Computed values

PET-OMAD-S (machine-learned potential) run on Zn2CdSe2Te [P3m1, trigonal] finished: elastic constant C44 = 17.51 GPa, Poisson's ratio (Hill average) = 0.328, longitudinal speed of sound in a polycrystal = 3.779 km/s, transverse speed of sound in a polycrystal = 1.913 km/s, elastic Debye temperature = 215.2 K
LDA run on B2 RuHf [Pm-3m, cubic] finished: elastic constant C44 = 88.58 GPa, Poisson's ratio (Hill average) = 0.300, longitudinal speed of sound in a polycrystal = 5.118 km/s, transverse speed of sound in a polycrystal = 2.735 km/s, elastic Debye temperature = 360.5 K
MACE-MPA-0 (machine-learned potential) run on HfRhCoAl [P4mm] finished: elastic constant C44 = 79.46 GPa, Poisson's ratio (Hill average) = 0.366, longitudinal speed of sound in a polycrystal = 4.929 km/s, transverse speed of sound in a polycrystal = 2.267 km/s, elastic Debye temperature = 311.2 K
PET-OMat-S (machine-learned potential) run on PdPtSn2 [P-3m1] finished: elastic constant C44 = 50.57 GPa, Poisson's ratio (Hill average) = 0.362, longitudinal speed of sound in a polycrystal = 3.757 km/s, transverse speed of sound in a polycrystal = 1.747 km/s, elastic Debye temperature = 213.0 K
PET-OMAD-S (machine-learned potential) run on tantalum phosphide (TaP) [Fdd2, orthorhombic] finished: elastic constant C44 = 107.2 GPa, Poisson's ratio (Hill average) = 0.272, longitudinal speed of sound in a polycrystal = 5.521 km/s, transverse speed of sound in a polycrystal = 3.091 km/s, elastic Debye temperature = 411.3 K
EAM (force field) run on CoCuAl3 intermetallic [P3m1, trigonal] finished: elastic constant C44 = 21.21 GPa, Poisson's ratio (Hill average) = 0.418, longitudinal speed of sound in a polycrystal = 5.074 km/s, transverse speed of sound in a polycrystal = 1.907 km/s, elastic Debye temperature = 257.1 K
PET-OMat-S (machine-learned potential) run on hafnium zirconium titanium nitride (HfZrTi2N4) [P4/mmm, tetragonal] finished: elastic constant C44 = 110.2 GPa, Poisson's ratio (Hill average) = 0.273, longitudinal speed of sound in a polycrystal = 7.420 km/s, transverse speed of sound in a polycrystal = 4.146 km/s, elastic Debye temperature = 619.6 K
PET-OMAD-S (machine-learned potential) run on Ti4CN3 [P4/mmm, tetragonal] finished: elastic constant C44 = 145.4 GPa, Poisson's ratio (Hill average) = 0.234, longitudinal speed of sound in a polycrystal = 9.644 km/s, transverse speed of sound in a polycrystal = 5.683 km/s, elastic Debye temperature = 887.8 K
PET-OMAD-S (machine-learned potential) run on ZrPt2Si2 [I4/mmm] finished: elastic constant C44 = 67.80 GPa, Poisson's ratio (Hill average) = 0.365, longitudinal speed of sound in a polycrystal = 4.794 km/s, transverse speed of sound in a polycrystal = 2.209 km/s, elastic Debye temperature = 295.8 K
PET-OMAD-S (machine-learned potential) run on indium aluminum antimonide (InAlSb2) [P-4m2, tetragonal] finished: elastic constant C44 = 31.23 GPa, Poisson's ratio (Hill average) = 0.279, Vickers hardness (empirical estimate) = 3.632 GPa, longitudinal speed of sound in a polycrystal = 3.945 km/s, transverse speed of sound in a polycrystal = 2.184 km/s, elastic Debye temperature = 228.8 K
PBEsol run on B2 CdAg finished: elastic constant C44 = 57.50 GPa, Drude plasma energy (mean over directions) = 9.235 eV, resistivity times mean free path, ρλ (mean over directions) = 8.879 10⁻¹⁶ Ω m², Poisson's ratio (Hill average) = 0.404
optB88-vdW run on B2 MgAg [Pm-3m] finished: elastic constant C44 = 48.56 GPa, Drude plasma energy (mean over directions) = 8.481 eV, resistivity times mean free path, ρλ (mean over directions) = 9.204 10⁻¹⁶ Ω m², Poisson's ratio (Hill average) = 0.317, longitudinal speed of sound in a polycrystal = 4.180 km/s, transverse speed of sound in a polycrystal = 2.164 km/s; vs measured: C44 51.7 GPa (beta', single crystal, 77 K)
PET-OMAD-S (machine-learned potential) run on sodium magnesium arsenide (NaMgAs) [P4/nmm, tetragonal] finished: elastic constant C44 = 13.66 GPa, Poisson's ratio (Hill average) = 0.258, longitudinal speed of sound in a polycrystal = 4.386 km/s, transverse speed of sound in a polycrystal = 2.506 km/s, elastic Debye temperature = 292.5 K
PBEsol run on InBSb2 [P-4m2, tetragonal] finished: elastic constant C44 = 35.91 GPa, Poisson's ratio (Hill average) = 0.313, Vickers hardness (empirical estimate) = 4.021 GPa, longitudinal speed of sound in a polycrystal = 4.030 km/s, transverse speed of sound in a polycrystal = 2.101 km/s, elastic Debye temperature = 238.1 K
PET-OMAD-S (machine-learned potential) run on tantalum titanium tungsten carbide (TaTiWC3) [I4mm, tetragonal] finished: elastic constant C44 = 116.5 GPa, Poisson's ratio (Hill average) = 0.274, longitudinal speed of sound in a polycrystal = 6.538 km/s, transverse speed of sound in a polycrystal = 3.650 km/s, elastic Debye temperature = 554.6 K
PET-MAD-S 1.6 (machine-learned potential) run on hafnium niobium nitride (HfNb3N4) [P-6m2, hexagonal] finished: elastic constant C44 = 169.5 GPa, Poisson's ratio (Hill average) = 0.205, longitudinal speed of sound in a polycrystal = 7.075 km/s, transverse speed of sound in a polycrystal = 4.310 km/s, elastic Debye temperature = 639.7 K